Simulation summary

Task: estimate the r2SCAN result for ruthenium (Ru) (space group P6₃/mmc) ((0001)[21̄1̄0] shear loading, all other σij = 0) (remark: past the first instability in r2SCAN).
Answer: volume change (at 10.5% shear strain) 0.6 %, volume change (at 14% shear strain) 1.1 %, volume change (at 15.9% shear strain) 1.3 %, volume change (at 17.5% shear strain) 1.5 %, volume change (at 18.4% shear strain) 1.6 % and volume change (at 19.2% shear strain) 1.8 %